r²SCAN+rVV10 run on Pca2₁ ZrO₂ with 6.25% Al on cation sites, compensated by vacancies on 1.56% of O sites, (111) film at +2% biaxial strain, one quasi-random Zr30Al2O63 cell, single domain, axis 1 the long one and 3 along the polarization as counted from fluorite (remark: not checked against measurements; the polar phase is strongly distorted; functionals disagree widely) finished: e33 = -1.40 C m⁻²
transition-state theory on rev-vdW-DF2//r²SCAN+rVV10 run on a-Al₂O₃ (OH coverage 7.2 nm⁻²) after Ru(dmbd)(CO)₃(g) → Ru(dmbd)(CO)₂(ads) + CO(g), reaction Ru(dmbd)(CO)2* + H2 → Ru(dmbd)(CO)(H2)* + CO (with the co-reactant's H-H bond parted), 1.11 nm² cell, gas at 10 Pa (remark: not checked against measurements; one patch of a glass that a learned potential made; the slab has a lower form; with estimated vibrations) finished: log₁₀ of the net reaction rate per surface site (s⁻¹) at 150 °C, side reactions ignored = -18.3, log₁₀ of the net reaction rate per surface site (s⁻¹) at 250 °C, side reactions ignored = -14.3, log₁₀ of the net reaction rate per surface site (s⁻¹) at 350 °C, side reactions ignored = -11.6, log₁₀ of the net reaction rate per surface site (s⁻¹) at 450 °C, side reactions ignored = -9.6